LAK + defect scattering theory predicts that C on Si's site in WSi2 (space group I4/mmm) (remark: not checked against measurements; only the initial slope, as a whole at.% may add far less) has an isotropic average of the dilute-limit defect resistivity per at.% of 7.34 μΩ cm per at.%.
transition-state theory on HSE06-D3(BJ)//r²SCAN+rVV10 predicts that bis(ethylcyclopentadienyl)ruthenium adsorbed on a full inhibitor layer of (dimethylamino)trimethylsilane (bound by SiMe3(NMe2) + H* → SiC3H9* + C2H7N; 2.8 per nm²), less one molecule per cell, on amorphous SiO2 with 4.1 OH per nm² (1.45 nm² cell, gas at 10 Pa) (remark: not checked against measurements; one patch of a glass that a learned potential made; the slab has a lower form; with estimated vibrations) has a log10 θeq of the intact molecule at 250 °C, neglecting reactions of -7.1.
B2GP-PLYP-D3(BJ)//ωB97X-D3(BJ) predicts that gaseous SiMe(OEt) (name: ethoxo(methyl)silicon) (remark: not checked against measurements) has a vertical IP of 8.20 eV and an adiabatic ionization energy (AIE) of 7.70 eV.
transition-state theory on CCSD(T)//PBE0-D3(BJ) gives the gas-phase reaction MoOCl4 + H2O → MoOCl3(OH) + HCl (remark: not checked against measurements; the barrier from the reactants' complex may be much higher) a log10 of the reaction frequency per molecule (s⁻¹) in 100 Pa of co-reactant at 200 °C of -0.3, a log10 of the reaction frequency per molecule (s⁻¹) in 100 Pa of co-reactant at 300 °C of 0.3 and a log10 of the reaction frequency per molecule (s⁻¹) in 100 Pa of co-reactant at 400 °C of 0.7.
ωB97X-D3(BJ) gives gaseous Co(CO)2 (name: dicarbonylcobalt) a Hirshfeld charge of the cobalt atom of -0.01 e, a Hirshfeld charge q(CO) of each carbonyl ligand of 0.00 e, an unpaired spin population on cobalt from Hirshfeld analysis of 1.11 and a sum of the C and O Hirshfeld spin populations in each carbonyl ligand of -0.06.
ωB97M-V//ωB97X-D3(BJ) predicts that dissociative electron attachment to gas-phase Fe(CO)4(NH3) producing Fe(CO)3(NH3)⁻ and CO (remark: not checked against measurements; the double hybrid and the other functionals disagree; spin-contaminated) has a thermochemical reaction threshold ΔE(0 K) of 0.49 eV.
r²SCAN on HSE06 geometries predicts that an O substitutional on N (O(N)) in BN (space group F-43m) (charge 0, spin 1/2, about Td symmetry, nucleus: B with 3 N at 1.53 Å and 1 O at 1.65 Å, with the most spin, mean of 4 alike) (remark: this charge is never the stable one; may not be the lowest state of this charge; not fully relaxed; the cell is far too small for this state) has a ¹¹B nuclear quadrupole coupling eQV_zz/h of 2.16 MHz and a net unpaired spin inside the atomic Voronoi polyhedron of 0.036 electrons.
r²SCAN+rVV10 predicts that the band of the twist of SiH2 bonded to Cl and Ge (one mode per cell) at the reacting site after the step SiH2Cl2(g) → SiH2Cl* + Cl* (at the two atoms of one dimer (bare Si and bare Ge)) on otherwise H-covered Si(001)-2×1 (2.4 nm² cell) (remark: not checked against measurements; this method's intensities are noisy on Si and Ge, and weak ones by twofold or more; the product may have lower forms) has an IR intensity per cell with the field normal to the surface of 0.0 km/mol.
HSE06 hybrid DFT gives vanadium (V, which isn't a vacancy) on Ga's site in InGaZnO4 (space group P2/m) (Ga and Zn ordered in rows, charge +1, spin 1/2, about Cs symmetry, nucleus: V with 5 O at 1.71 to 2.12 Å, part of the defect and with the most spin) (remark: transition-metal guests' couplings missed their lab check; the orbital term is left out, and may be large) an isotropic ⁵¹V hyperfine coupling constant of -120 MHz and a vanadium-51 axial hyperfine parameter b (with A∥ = a + 2b) of -111 MHz.
scalar-relativistic r²SCAN predicts that an isolated pair of neutral Mo and Hf atoms (lowest electronic state found, spin-unrestricted) has a ⟨S²⟩ at 0.8 Å of 0.00, a ⟨S²⟩ at 0.9 Å of 0.00, a ⟨S²⟩ at 1 Å of 0.00, a ⟨S²⟩ at 1.1 Å of 0.00, a ⟨S²⟩ at 1.2 Å of 0.00 and a ⟨S²⟩ at 1.3 Å of 0.00.
HSE06 on r²SCAN geometries predicts that hexagonal GaN (P63mc) in which Se substitutes for 2.08% of the N (dopant concentration 9.2×10²⁰ cm⁻³) (periodic neutral impurities, r2SCAN lattice of the undoped host, spin-orbit coupling neglected) (remark: not checked against measurements) has an electron Fermi energy referenced to the conduction band edge of 1.165 eV.
HSE06//r²SCAN+rVV10 predicts that AlN(10-10), with one OH on each top Al and one H on each top N, after replacing 4.3 OH per nm² by Cl (0.93 nm² surface cell) (remark: the starting surface has a lower form) has an Ev of the slab's upper half relative to E_vac of -8.05 eV and a conduction band minimum of the slab's upper half relative to vacuum of -2.21 eV.